Within rev-vdW-DF2//r²SCAN+rVV10, the removal of one surface atom as SiF(g) on mixed H/F-terminated Si(111), made from the one-H-per-top-Si-atom surface by replacing 2.6 H per nm² with F (1.15 nm^2 surface supercell) (remark: not checked against measurements; an upper bound) is found to have a lowest-energy removal cost among the sites examined, any ligands taken off the surface of 5.66 eV. Within optB88-vdW//r²SCAN+rVV10, an inhibitor layer of butanethiol (bound by BuSH → C4H9S* + ½ H2) on bare Ru(0001) (1.57 nm² cell) (remark: r2SCAN+rVV10 missed its lab check on layers' densities and losses) is found to have a reaction energy per added molecule from 4.4 to 5.1 per nm² of -1.73 eV, a reaction energy per added molecule from 5.1 to 5.7 per nm² of -1.90 eV and a reaction energy per added molecule from 5.7 to 6.3 per nm² of -0.03 eV. Within r²SCAN+rVV10, the reaction O-H* + Hf(NMe2)4 → O-Hf(NMe2)3* + HNMe2 (Hf(NMe2)4 = tetrakis(dimethylamido)hafnium) at a full inhibitor layer of aniline (bound by aniline + OH* → C6H6N* + H2O; 4.3 per nm²) on amorphous InGaZnO4 with 6.9 OH per nm² (1.16 nm² cell) (remark: not checked against measurements; may be too low, as electrons probably enter the slab's coarsely sampled conduction band; one patch of a glass that a learned potential made; the slab has a lower form) is found to have a ΔE_rxn (separated reactants → adsorbed products) of 2.00 eV and a reaction energy to the fully separated products, referenced to the separated reactants of 1.36 eV. The etch step (*NH)(*O)2SiF + H2O(g) → (*NH)(*O)SiF(OH) + *OH (H2O breaking the Si-O back bond; NH in place of one of the site's O neighbours) on OH-terminated SiO2(101) (α-cristobalite, single silanols, 4.9 OH nm⁻²) (supercell cross-section 1.63 nm²) was studied in transition-state theory on rev-vdW-DF2//r²SCAN+rVV10 (remark: r2SCAN+rVV10 missed its lab check on barriers; a higher saddle may lie on the way), where its base-10 logarithm of the reaction rate in s⁻¹ per unoccupied site, starting from the gaseous reactant at 1 Torr and 25 °C equals -15.6, its base-10 logarithm of the reaction rate in s⁻¹ per unoccupied site, starting from the gaseous reactant at 1 Torr and 250 °C equals -8.2, its base-10 logarithm of the reaction rate in s⁻¹ per unoccupied site, starting from the gaseous reactant at 1 Torr and 600 °C equals -4.2, its log10 of the elementary-step rate constant in s⁻¹ from the adsorbed state at T = 25 °C equals -15.0, its log10 of the elementary-step rate constant in s⁻¹ from the adsorbed state at T = 250 °C equals -3.6 and its log10 of the elementary-step rate constant in s⁻¹ from the adsorbed state at T = 600 °C equals 2.5. Within transition-state theory on rev-vdW-DF2//r²SCAN+rVV10, the reaction O-H* + HfCp2Cl2 → O-Hf(C5H5)Cl2* + CpH (HfCp2Cl2 = dichlorobis(cyclopentadienyl)hafnium) at a full inhibitor layer of (dimethylamino)trimethylsilane (bound by SiMe3(NMe2) + H* → SiC3H9* + C2H7N; 2.5 per nm²) on a-HfO2 (6.7 OH/nm²) (1.19 nm² slab cell, gas phase at 10 Pa) (remark: not checked against measurements; from a constrained structure, not a true saddle; one patch of a glass that a learned potential made; other bonds change too; with estimated vibrations) is found to have a log10 of the net turnover frequency in s⁻¹ at 150 °C, neglecting competing reactions of -29.4, a log10 of the net turnover frequency in s⁻¹ at 250 °C, neglecting competing reactions of -24.2 and a log10 of the net turnover frequency in s⁻¹ at 350 °C, neglecting competing reactions of -20.7. The reaction C4H12NSi* + H2O → C4H13NOSi + H* at a full inhibitor layer of bis(dimethylamino)dimethylsilane (bound by SiMe2(NMe2)2 + H* → SiC4H12N* + C2H7N; 1.8 per nm²) on a-Al2O3 (7.2 OH/nm²) (simulation cell cross-section 1.11 nm²) was studied in optB88-vdW//r²SCAN+rVV10 (remark: r2SCAN+rVV10 missed its lab check on layers' densities and losses; one patch of a glass that a learned potential made; the slab has a lower form), where its ΔE_rxn (separated reactants → adsorbed products) equals 0.42 eV, its reaction energy to the fully separated products, referenced to the separated reactants equals 1.34 eV, its ΔE_rxn (separated reactants → separated products, surface annealed) equals 1.17 eV and its by-product desorption energy equals 0.92 eV. a freestanding ZrO2 membrane with (-111) faces and 6 cation layers, derived from the monoclinic P21/c polymorph (44 Å² surface cell, 2 H2O added to each of the top and bottom faces) was studied in LDA on r²SCAN+rVV10 geometries (remark: not checked against measurements; sensitive to the arrangement of H), where its unsigned vacuum potential jump ΔV_vac between opposite faces equals 0.00 eV. Within RPBE//rev-vdW-DF2, the O-transfer step from adsorbed MoOI4 to the Mo(321) surface, MoOI4* → MoI4* + O* (remark: only an estimate, as no saddle converged; further bonds break past the saddle) is found to have a reaction barrier measured from the adsorbed reactant of 0.12 eV and a transition-state energy relative to the gas-phase reactant of -5.73 eV. An O atom (bonded to 2 Ge at 1.74 Å with an angle of 135°; 5.5 Å into the amorphous GeO2 from the interface) in a stack of GeO2 on Ge(111) was studied in PBEsol ΔSCF on HSE06 geometries (remark: atoms' shifts narrowly missed their lab check; one small model of the interface), where its EB − ⟨EB⟩ for O 1s (average taken inside the amorphous GeO2) equals -0.11 eV, its initial-state ΔBE(O 1s) vs. mean line in the a-GeO2 interior equals -0.18 eV and its final-state term of ΔEB(O 1s) relative to the mean line inside the a-GeO2 equals 0.07 eV. A Si dangling bond (backed by three Si, a centre of the Pb family) with added NH2 near the interface of SiO2 on (001) silicon (model 3) (in the silicon, 0.9 Å away from interface 1) was studied in HSE06 (remark: one site in one model), where its total spin magnetic moment (q = 0) equals 0.00 Bohr magnetons.